HSE06 run on CsLiCd2Te3 in P2221 finished: calculated band gap = 2.11 eV
r2SCAN+rVV10 run on NaAlSe2 in No. 140 finished: calculated band gap = 3.01 eV